According to r2SCAN, In5 Pd6 Sc1 in Cmmm has a mean net atomic charge of Sc from Bader analysis of 1.65 e, a mean net atomic charge of Pd from Bader analysis of -0.73 e and a mean net atomic charge of In from Bader analysis of 0.55 e.

According to r²SCAN+rVV10, ZrSnBi in P4/nmm has a mean net atomic charge of Zr from Bader analysis of 1.35 e, a mean net atomic charge of Sn from Bader analysis of -0.53 e and a mean net atomic charge of Bi from Bader analysis of -0.82 e.

At the r²SCAN+rVV10 level, Cl8 Pb2 Pu1 in C2/m shows a mean net atomic charge of Pb from Bader analysis of 1.38 e, a mean net atomic charge of Pu from Bader analysis of 2.26 e and a mean net atomic charge of Cl from Bader analysis of -0.63 e.

According to r2SCAN, Co3 Ir4 Ni2 in C2/m has a mean net atomic charge of Co from Bader analysis of 0.42 e, a mean net atomic charge of Ni from Bader analysis of 0.11 e and a mean net atomic charge of Ir from Bader analysis of -0.37 e.

At the r²SCAN+U level, Eu1 O3 U1 in Pnma shows a mean net atomic charge of Eu from Bader analysis of 1.61 e, a mean net atomic charge of U from Bader analysis of 2.49 e and a mean net atomic charge of O from Bader analysis of -1.37 e.

At the r2SCAN level, Mo2Pd3Pt4 in C2/m shows a mean net atomic charge of Mo from Bader analysis of 1.22 e, a mean net atomic charge of Pd from Bader analysis of -0.16 e and a mean net atomic charge of Pt from Bader analysis of -0.49 e.

According to r²SCAN+rVV10, TaSe in R-3m has a mean net atomic charge of Ta from Bader analysis of 0.77 e and a mean net atomic charge of Se from Bader analysis of -0.77 e.

At the r2SCAN level, Al1 Hf1 In1 Sc1 in P4mm shows a mean net atomic charge of Sc from Bader analysis of 1.21 e, a mean net atomic charge of Hf from Bader analysis of 0.69 e, a mean net atomic charge of In from Bader analysis of -0.92 e and a mean net atomic charge of Al from Bader analysis of -0.98 e.

At the r2SCAN level, Ba4 In1 Sn3 in Pmm2 shows a mean net atomic charge of Ba from Bader analysis of 1.19 e, a mean net atomic charge of In from Bader analysis of -1.02 e and a mean net atomic charge of Sn from Bader analysis of -1.25 e.

At the r2SCAN level, Ag1 Al4 Pd1 Sr2 in Amm2 shows a mean net atomic charge of Sr from Bader analysis of 1.34 e, a mean net atomic charge of Pd from Bader analysis of -3.02 e, a mean net atomic charge of Ag from Bader analysis of -2.32 e and a mean net atomic charge of Al from Bader analysis of 0.66 e.

At the r2SCAN level, Co5 Ga1 Y12 in Immm shows a mean net atomic charge of Co from Bader analysis of -2.04 e and a mean net atomic charge of Ga from Bader analysis of -2.41 e.

At the r²SCAN+rVV10 level, As2 Ba1 F12 in P1 shows a mean net atomic charge of Ba from Bader analysis of 1.79 e, a mean net atomic charge of As from Bader analysis of 3.25 e and a mean net atomic charge of F from Bader analysis of -0.69 e.

At the r2SCAN level, Cu2 Sr1 Y1 in Amm2 shows a mean net atomic charge of Sr from Bader analysis of 1.24 e, a mean net atomic charge of Y from Bader analysis of 1.33 e and a mean net atomic charge of Cu from Bader analysis of -1.29 e.

According to r2SCAN, C15 EuRh$_{2}$ has a mean net atomic charge of Eu from Bader analysis of 1.28 e and a mean net atomic charge of Rh from Bader analysis of -0.64 e.

At the r2SCAN level, C3 Hf2 V2 in C2/m shows a mean net atomic charge of Hf from Bader analysis of 1.79 e, a mean net atomic charge of V from Bader analysis of 1.20 e and a mean net atomic charge of C from Bader analysis of -1.99 e.

At the r2SCAN level, YPd2Au6 in C2/m shows a mean net atomic charge of Y from Bader analysis of 1.82 e, a mean net atomic charge of Pd from Bader analysis of -0.17 e and a mean net atomic charge of Au from Bader analysis of -0.25 e.

At the r2SCAN level, TlHSeO4 in P21/m shows a mean net atomic charge of Tl from Bader analysis of 0.88 e, a mean net atomic charge of H from Bader analysis of 0.65 e, a mean net atomic charge of Se from Bader analysis of 2.94 e and a mean net atomic charge of O from Bader analysis of -1.12 e.

At the r2SCAN level, SrMn2Si2 in I4/mmm shows a mean net atomic charge of Sr from Bader analysis of 1.35 e, a mean net atomic charge of Mn from Bader analysis of 0.43 e and a mean net atomic charge of Si from Bader analysis of -1.10 e.

According to r²SCAN+U, K2MnSn3O8 in R3m has a mean net atomic charge of K from Bader analysis of 0.87 e, a mean net atomic charge of Mn from Bader analysis of 1.51 e, a mean net atomic charge of Sn from Bader analysis of 2.49 e and a mean net atomic charge of O from Bader analysis of -1.34 e.

According to r2SCAN, Ba4 Ir2 O10 Ti1 in Cmc2$_{1}$ has a mean net atomic charge of Ba from Bader analysis of 1.60 e, a mean net atomic charge of Ti from Bader analysis of 2.23 e, a mean net atomic charge of Ir from Bader analysis of 1.63 e and a mean net atomic charge of O from Bader analysis of -1.19 e.

At the r2SCAN level, La1 Ni1 Zn3 in Cmcm shows a mean net atomic charge of La from Bader analysis of 1.45 e, a mean net atomic charge of Ni from Bader analysis of -0.73 e and a mean net atomic charge of Zn from Bader analysis of -0.24 e.

According to r2SCAN, Al1 Ga3 La2 Zn4 in P-4m2 has a mean net atomic charge of La from Bader analysis of 1.45 e, a mean net atomic charge of Zn from Bader analysis of -0.50 e, a mean net atomic charge of Ga from Bader analysis of -0.52 e and a mean net atomic charge of Al from Bader analysis of 0.67 e.

According to r2SCAN, Au2 Ba1 Sn4 in P4$_{2}$/mnm has a mean net atomic charge of Ba from Bader analysis of 1.33 e, a mean net atomic charge of Au from Bader analysis of -1.00 e and a mean net atomic charge of Sn from Bader analysis of 0.17 e.

According to r2SCAN, Ru1 Sn2 Y2 in C2/m has a mean net atomic charge of Y from Bader analysis of 1.64 e, a mean net atomic charge of Ru from Bader analysis of -1.46 e and a mean net atomic charge of Sn from Bader analysis of -0.90 e.

According to r2SCAN, Co3 Ga2 Ge2 in Immm has a mean net atomic charge of Co from Bader analysis of -0.27 e, a mean net atomic charge of Ga from Bader analysis of 0.40 e and a mean net atomic charge of Ge from Bader analysis of 0.01 e.

At the r2SCAN level, O2 Rb1 Tm1 in R-3m shows a mean net atomic charge of Rb from Bader analysis of 0.81 e, a mean net atomic charge of Tm from Bader analysis of 2.14 e and a mean net atomic charge of O from Bader analysis of -1.47 e.

At the r2SCAN level, Cu5 Nb1 Pt6 in Cmmm shows a mean net atomic charge of Nb from Bader analysis of 1.72 e, a mean net atomic charge of Pt from Bader analysis of -0.57 e and a mean net atomic charge of Cu from Bader analysis of 0.34 e.

At the r²SCAN+rVV10 level, H2 Hg1 S1 in C2/m shows a mean net atomic charge of Hg from Bader analysis of 0.01 e, a mean net atomic charge of H from Bader analysis of 0.01 e and a mean net atomic charge of S from Bader analysis of -0.03 e.

At the r2SCAN level, Ra3CaPb2O6 in P-3m1 shows a mean net atomic charge of Ra from Bader analysis of 1.57 e, a mean net atomic charge of Ca from Bader analysis of 1.57 e, a mean net atomic charge of Pb from Bader analysis of 0.98 e and a mean net atomic charge of O from Bader analysis of -1.37 e.

At the r2SCAN level, CaFeCoB2 in I-4m2 shows a mean net atomic charge of Ca from Bader analysis of 1.42 e, a mean net atomic charge of Fe from Bader analysis of 0.04 e, a mean net atomic charge of Co from Bader analysis of -0.18 e and a mean net atomic charge of B from Bader analysis of -0.64 e.

According to r2SCAN, Gd1 P2 Ru2 in I4/mmm has a mean net atomic charge of Gd from Bader analysis of 1.62 e, a mean net atomic charge of Ru from Bader analysis of -0.29 e and a mean net atomic charge of P from Bader analysis of -0.52 e.

According to r2SCAN, LiLa2ThS5 in Cmc21 has a mean net atomic charge of Li from Bader analysis of 0.88 e, a mean net atomic charge of La from Bader analysis of 1.86 e, a mean net atomic charge of Th from Bader analysis of 2.17 e and a mean net atomic charge of S from Bader analysis of -1.35 e.